First-principles data

At the DFT-PBEsol level, AgMnF3 (space group Pm-3m) (on the lattice of AgZnF3) shows a net magnetic moment μ of 0.95 μB per atom. According to PBEsol+SOC, L12 Fe3Ga (space group Pm-3m) (+1.5% uniaxial strain along [111], other dimensions held) has a net magnetic moment μ of 1.73 μB per atom.